We ran r²SCAN on a sheet of ordered ZrS1.5Se0.5 (-0.8% biaxial strain in its plane) and found that its strain energy is 1.931 meV/atom and its mean in-plane 2D stress (positive = tensile) is -0.989 N/m.

When AlGa5In2P8 (P3m1, no. 156) (+3% uniaxial strain along [1-100], other dimensions held) is calculated with GFN1-xTB (tight binding), the strain energy is 7.335 meV/atom and the longitudinal stress in uniaxial tension (+) or compression (−) is 3.319 GPa.

We ran MACE-MPA-0 (machine-learned potential) on MnFeCoNi (Pmm2) (+1.6% uniaxial strain along [100]) and found that its strain energy is 0.916 meV/atom and its longitudinal stress in uniaxial tension (+) or compression (−) is 1.456 GPa.

When GeSi2O6 (C222, no. 21) (-2% biaxial strain in the (100) plane) is calculated with rigid-ion Morse (force field), the strain energy is 7.055 meV/atom and the half-trace of the in-plane stress tensor (compression negative) is -3.773 GPa.

When Zn2GeSiN4 (Pc, no. 7) (-1.5% uniaxial strain along [001]) is calculated with PET-OMat-S (machine-learned potential), the strain energy is 1.924 meV/atom and the longitudinal stress in uniaxial tension (+) or compression (−) is -3.669 GPa.

When W2MoO9 (Cmmm) (-1.6% biaxial strain in the (001) plane) is calculated with PET-OMAD-S (machine-learned potential), the strain energy is 10.99 meV/atom and the half-trace of the in-plane stress tensor (compression negative) is -7.539 GPa.

We ran LDA on WSeTe (P6_3mc, no. 186) (-2.25% biaxial strain in the (0001) plane) and found that its strain energy is 15.09 meV/atom and its half-trace of the in-plane stress tensor (compression negative) is -5.141 GPa.

When a sheet of HfSeO (+1% biaxial strain in its plane) is calculated with PBE, the strain energy is 3.179 meV/atom and the mean in-plane 2D stress (positive = tensile) is 1.462 N/m.

When CaSrSTe (R3m, no. 160) (+2% uniaxial strain along [0001], other dimensions held) is calculated with MACE-MPA-0 (machine-learned potential), the strain energy is 2.425 meV/atom and the longitudinal stress in uniaxial tension (+) or compression (−) is 1.280 GPa.

When a sheet of ordered W0.5Mo0.5O3 (-0.8% biaxial strain in its plane) is calculated with PET-MAD-S 1.6 (machine-learned potential), the strain energy is 1.403 meV/atom and the mean in-plane 2D stress (positive = tensile) is -1.634 N/m.

When AlIn2PAs2 (Imm2, no. 44) (+1.5% shear strain between [010] and [001]) is calculated with rev-vdW-DF2, the strain energy is 0.750 meV/atom and the stress in shear is 0.611 GPa.

When TiZrHfN3 (P3m1, no. 156) (+2.4% uniaxial strain along [11-20], other dimensions held) is calculated with PET-OMat-S (machine-learned potential), the strain energy is 7.962 meV/atom and the longitudinal stress in uniaxial tension (+) or compression (−) is 9.293 GPa.

We ran PW91 on Nb2ZrHfO8 (Pmm2, no. 25) (-0.5% biaxial strain in the (001) plane) and found that its strain energy is 0.873 meV/atom and its half-trace of the in-plane stress tensor (compression negative) is -2.723 GPa.

When hexagonal chromium disilicide (+3% uniaxial strain along [0001], other dimensions held) is calculated with SevenNet-0 (machine-learned potential), the strain energy is 8.288 meV/atom and the longitudinal stress in uniaxial tension (+) or compression (−) is 6.952 GPa.

When AgAuTe (Cmcm) (-3% uniaxial strain along [001]) is calculated with PBEsol, the strain energy is 1.681 meV/atom and the longitudinal stress in uniaxial tension (+) or compression (−) is -0.738 GPa.

We ran PBEsol on In3NP2 (Pm, no. 6) (-2.4% biaxial strain in the (001) plane) and found that its strain energy is 13.01 meV/atom and its half-trace of the in-plane stress tensor (compression negative) is -4.029 GPa.

When AlGa2In2Sb5 (R3m, no. 160) (+1.5% biaxial strain in the (0001) plane, other dimensions held) is calculated with MACE-MPA-0+D3(BJ) (machine-learned potential), the strain energy is 5.024 meV/atom and the half-trace of the in-plane stress tensor (compression negative) is 1.669 GPa.

When beta-lithium aluminide (Fd-3m, no. 227) (+3% uniaxial strain along [001], other dimensions held) is calculated with PET-OMAD-S (machine-learned potential), the strain energy is 2.798 meV/atom and the longitudinal stress in uniaxial tension (+) or compression (−) is 1.837 GPa.

When Hg2Zn3SeTe4 (Imm2) (+3% biaxial strain in the (001) plane, other dimensions held) is calculated with PBE (remark: doubtful), the strain energy is 15.40 meV/atom.

When yttrium niobate (P2_1/c, no. 14) (-1% biaxial strain in the (100) plane) is calculated with PET-OMAD-S (machine-learned potential), the strain energy is 2.397 meV/atom and the half-trace of the in-plane stress tensor (compression negative) is -2.974 GPa.

When ZrTiN2 (P4/mmm) (+1% biaxial strain in the (110) plane) is calculated with SevenNet-l3i5 (machine-learned potential), the strain energy is 3.919 meV/atom and the half-trace of the in-plane stress tensor (compression negative) is 5.547 GPa.

When Ga6PAs2Sb3 (Pm, no. 6) (-0.75% uniaxial strain along [001]) is calculated with PET-MAD-S 1.6 (machine-learned potential), the strain energy is 0.433 meV/atom and the longitudinal stress in uniaxial tension (+) or compression (−) is -0.741 GPa.

We ran MACE-MPA-0 (machine-learned potential) on Sn2Si3Ge5 (I-4m2) (+2.4% biaxial strain in the (001) plane, other dimensions held) and found that its strain energy is 10.56 meV/atom and its half-trace of the in-plane stress tensor (compression negative) is 2.677 GPa.

We ran MACE-MPA-0+D3(BJ) (machine-learned potential) on cubic perovskite barium titanium oxide (-2% biaxial strain in the (111) plane) and found that its strain energy is 13.19 meV/atom and its half-trace of the in-plane stress tensor (compression negative) is -8.492 GPa.